reaction Si(CH3)(OC(CH3)(CHC(CH3)(O)))* → acac* + SiCH3* on Mo(110), acac: acetylacetonate / harmonic transition-state theory on rev-vdW-DF2 (remark: this method missed its lab check on barriers) / log10 of the rate constant of the forward reaction in s⁻¹ at 200 °C 12.6 / log10 of the rate constant of the forward reaction in s⁻¹ at 300 °C 12.6 / log10 of the rate constant of the forward reaction in s⁻¹ at 400 °C 12.7 / log10 of the reverse rate coefficient in s⁻¹ per surface site at 300 °C, for unit coverages of the reacting species 5.2
CNH2* on Al-terminated Al3Ta(110) / rev-vdW-DF2 / total net Bader charge summed over the adsorbate atoms -1.68 e / work function change upon adsorption at one adsorbate per 1.4 nm² -0.39 eV / upper end of the adsorbate's harmonic vibrational spectrum 3386 1/cm
gaseous HfCp2F⁻, singlet, anion of: bis(cyclopentadienyl)fluorohafnium / ωB97X-D3(BJ) / Hirshfeld atomic charge of Hf 0.30 e / Hirshfeld fragment charge of each Cp -0.47 e / Hirshfeld atomic charge of F -0.35 e
a-Ga-Zn-O (cation ratio Ga:Zn = 2:1), Ga atom (neighbours O at 1.84, 1.88, 1.90 and 1.92 Å; nearest metal Ga at 3.02 Å; 6.54 Å from the defect) at an O vacancy (charge +1; the missing O was bonded to 3 Ga; nearest metals Ga at 1.5 Å, Ga at 2.2 Å, Ga at 2.6 Å, Zn at 3.3 Å and Ga at 3.3 Å) / LAK on r²SCAN geometries (remark: a learned potential made the glass; this form is never the stable one in HSE06) / s-channel spin population in the atom's projector augmented-wave sphere 0.008 electrons / atomic p spin population (PAW sphere) 0.007 electrons / on-site d spin population (PAW sphere) 0.001 electrons
amorphous SiO2 with 4.1 OH per nm², reaction O-[C4H12NSi]* + AlMe2(OiPr) → O-AlMe(OiPr)* + [C4H12NSi]Me (AlMe2(OiPr) = isopropoxodimethylaluminium) at a full inhibitor layer of bis(dimethylamino)dimethylsilane (bound by SiMe2(NMe2)2 + H* → SiC4H12N* + C2H7N; 2.1 per nm²), less one molecule per cell,, 1.45 nm² cell / r²SCAN+rVV10 (remark: one patch of a glass that a learned potential made; the reference layer relaxed to a lower form; the slab has a lower form) / transition-state Bader charge of the reacting O atom -1.71 e / transition-state Bader charge of the reacting Si atom 3.03 e / transition-state Bader charge of the reacting Al atom 2.52 e / transition-state Bader charge of the reacting C atom -0.72 e
aqueous conversion of [Ag(C2H4NO2)(H2O)3] (distorted seesaw, singlet, ligand bound by 1 amine N) to [Ag(C2H4NO2)(H2O)] (T-shaped, singlet, ligand bound by 1 amine N and 1 carboxyl O), balanced by liquid water; ligand, in any protonation state: glycinate / LC-ωPBE-D3(BJ)/SMD//B3LYP-D4 with no outer waters (remark: not checked against measurements) / standard Gibbs free energy change at 25 °C -20.3 kJ mol⁻¹
gaseous benzotriazole / ωB97M-V//ωB97X-D3(BJ) (remark: more diffuse functions might bind the anion more; the ion is at best metastable) / C(2p) character of the attached electron's orbital at the anion's equilibrium geometry 59 % / N(2p) character of the attached electron's orbital at the anion's equilibrium geometry 38 % / rms radius of the anion orbital holding the extra electron after geometry relaxation 2.4 Å
Hf0.5Zr0.5O2 (polar orthorhombic, No. 29) doped with In and Ta on 6.25% and 6.25% of the cation sites respectively, stress-free, single Hf14Zr14In2Ta2O64 special quasirandom structure, collective polarization reversal through the Pbcm intermediate with oxygen crossing the cation planes / r2SCAN meta-GGA (remark: the same calculation in r2SCAN+rVV10 missed its lab check; real films switch at far lower fields) / intrinsic coercive field for forward switching, from the steepest slope of the energy path 16.6 MV/cm / backward intrinsic coercive field (maximum-slope estimate from the switching path) 16.3 MV/cm
clean tungsten (110) surface, reaction C5H13O2Si* + H2O → C5H14O2Si + OH* at a full inhibitor layer of trimethoxy(propyl)silane (bound by Si(nPr)(OMe)3 → SiC5H13O2* + CH2O* + ½ H2; 2.0 per nm²), surface cell area 1.48 nm² / r²SCAN+rVV10 (remark: the reference surface relaxed to a lower form) / lower bound on the imaginary frequency of the transition state 1188 1/cm / zero-point correction to the activation energy measured from the separated reactants -0.07 eV
Ti at the coincidence interface of Ru(0001) with Al-terminated α-Al2O3(0001), solute coverage 1 atom per 0.76 nm², 3:1 coincidence cell, 30° rotation, Al2O3 strained -1.6% and -1.6% / RPBE (remark: the same calculation in r2SCAN missed its lab check; an idealized interface, with no sites tried inside the Al2O3; the cell's two interfaces act on each other across the thin layer) / Rice-Wang embrittlement energy per solute atom, signed negative for embrittlers and positive for cohesion enhancers, solute ending up on the Ru fracture surface 0.22 eV
gas-phase dissociative electron attachment e⁻ + MoCl5(OMe2) → MoCl4(OMe2)⁻ + Cl / ωB97M-V//ωB97X-D3(BJ) (remark: not checked against measurements; far from the other functionals) / minimum energy thermochemically required for the reaction at 0 K -1.22 eV
bare Mo(110) versus amorphous SiO2 with 4.1 OH per nm², initial uptake of MoCl5 after the inhibitor butanal (100 Pa; a full layer wherever it stays), precursor at 10 Pa / transition-state theory on r²SCAN+rVV10 (no better than guessing on published processes) (remark: this method missed its lab check on sticking probabilities; first steps on ideal surfaces, not a film's selectivity; one patch of a glass that a learned potential made; the limits are for a further step that takes 1 s or no time; the slab has a lower form; this approach missed its lab check on selectivity; uptake on Mo(110) is rough; uptake on SiO2 may be too low) / lower bound on the uptake rate on Mo(110) relative to that on SiO2 at 400 °C, as log10 -0.9 / lower bound on the uptake rate on Mo(110) relative to that on SiO2 at 550 °C, as log10 -3.2 / log10(uptake rate on Mo(110) / uptake rate on SiO2) at 400 °C, upper limit 0.3 / log10(uptake rate on Mo(110) / uptake rate on SiO2) at 550 °C, upper limit 0.2
Σ33 (714)[11-2] STGB in FCC Ir / r2SCAN meta-GGA / largest interstitial void radius, measured to the nearest nucleus 2.29 Å
OH/H-terminated Si(100)-(2×1) (one of each per dimer, all OH on the same side of the dimer row), Cl atom (bonded to Mo; one of 2 alike) of intact adsorbed MoO2Cl2, at a coverage of 0.85/nm² / r²SCAN ΔSCF on r²SCAN+rVV10 geometries (remark: its lab check passed, but had no case like this; at best metastable, as a reacted form is lower; less sure, as electrons probably drifted into a level that the hole pulls down) / Cl 2p3/2 BE (vs. E_vac of the adsorbate-free surface, one-point calibration to experiment) 203.72 eV
gaseous ZnMe(SiMe3), name: methyl(trimethylsilyl)zinc / ωB97M-V without VV10//ωB97X-D3(BJ) / μ 0.40 D
adsorbate-free Ru(0001), S atom (in C6H5S; bonded to C, and to 2 Ru of the surface) of reacted PhSH (split into C6H5S (on Ru) and H (on Ru)), at a coverage of 0.99/nm² / r²SCAN+rVV10 (remark: other products may be lower) / d_S-C 1.82 Å / length of the shortest bond from sulfur to surface ruthenium 2.38 Å / S-Ru bond length to surface (max) 2.41 Å / height h above the top non-H atom of the adsorbate-free slab 2.0 Å